| formula | space group | case | theory | magnetization M [Bohr magnetons per atom] |
|---|---|---|---|---|
| NdGaO₃ (neodymium gallium oxide) | #62 | biaxially strained by +2% in the (001) plane | DFT (PBEsol) | 0.60 |